crystal & space group & system & method & remark & result \\
\hline
calcium tin oxide Ca$_{6}$Sn$_{2}$O & No. 164 & (10$\bar{1}$1) surface, 12.3 Å film & DFT (r2SCAN) & - & work function 3.06 eV \\
intermetallic Mg$_{3}$TiCoRh$_{3}$ & No. 24 & - & DFT (r2SCAN) & - & volume 14.2 Å3/atom \\
rubidium magnesium gold telluride RbMgAuTe$_{2}$ & No. 67 & - & DFT (r2SCAN) & - & volume 34.6 Å3/atom \\
intermetallic PuCoAl & No. 189 & - & DFT (r2SCAN) & doubtful & electronic density of states near the Fermi level (within about 0.4 eV) 1.280 states/eV per atom; spin polarisation of the electronic states near the Fermi level 46.00 %; largest local spin magnetic moment μ$_{spin}$ 4.682 μ_B \\
Nb2W2S3Se5 & Pm & As substituting for Se (site 1 of 5), 1 in 10 & r2SCAN+D3(BJ) & - & length of lattice vector a 5.790 angstrom; cell length b 3.341 angstrom; c 12.61 angstrom; average distance from the impurity site to the 3 nearest atoms 2.550 angstrom; change in cell volume per atom -0.346 % \\
intermetallic FeNi$_{9}$Zn$_{2}$ & No. 123 & - & DFT (r2SCAN) & - & electronic density of states near the Fermi level (within about 0.4 eV) 0.727 states/eV per atom; spin polarisation of the electronic states near the Fermi level -52.51 %; largest local spin magnetic moment μ$_{spin}$ 3.159 μ_B \\
Ti2Te3 & C2/m & (100) surface, 12.0 Å film & hybrid DFT (HSE06) & - & valence band maximum below the vacuum level 4.65 eV \\
In3Ga3AlAs7 & P1 & neutral As-on-Ga antisite (site 2 of 3), 28-atom cell, from the pure elements & DFT (PBEsol) & - & E$_{f}$ 1.89 eV \\
Hf2CoSn & P21/m & (010) surface, 5.4 Å film & hybrid DFT (HSE06) & - & calculated energy band gap 0.00 eV \\
intermetallic MgIrZn$_{2}$ & No. 119 & - & TM & doubtful: it includes the strain energy of another functional's geometry & formation enthalpy -0.23 eV/atom \\
intermetallic Sr$_{3}$Mg$_{2}$ & No. 127 & calcium atom occupying a strontium lattice site (4-fold site), 1 in 18 & r2SCAN+SOC & - & electronic density of states near the Fermi level (within about 0.4 eV) 0.966 states/eV per atom \\
intermetallic Ca$_{2}$Pd$_{3}$Ag & No. 166 & neutral silver monovacancy, 24-atom cell & DFT (r2SCAN) & - & average outward breathing displacement of the defect's nearest neighbours -0.042 angstrom; maximum displacement of a host atom from its unrelaxed position 0.044 angstrom \\
intermetallic Nb$_{3}$Ni$_{2}$ & No. 139 & neutral niobium monovacancy (14-fold site), 25-atom cell, Nb-rich & DFT (r2SCAN) & - & E$_{f}$ 2.66 eV \\
intermetallic Ta$_{2}$Nb$_{2}$Mn & No. 139 & scandium atom occupying a tantalum lattice site, 1 in 10 & DFT (r2SCAN) & - & electronic density of states near the Fermi level (within about 0.4 eV) 0.935 states/eV per atom \\
double perovskite Sr$_{2}$IrCuO$_{6}$ & - & manganese atom occupying a copper lattice site, 1 in 5 & HISS & not the ground state & cell spin magnetic moment 22 μ_B; largest local spin magnetic moment μ$_{spin}$ 3.449 μ_B \\
ordered Sr$_{2}$PCl$_{0.5}$Br$_{0.5}$ & No. 10 & neutral phosphorus monovacancy (site 1 of 2), 32-atom cell, from the pure elements & r2SCAN+D3(BJ) & - & E$_{f}$ 4.33 eV \\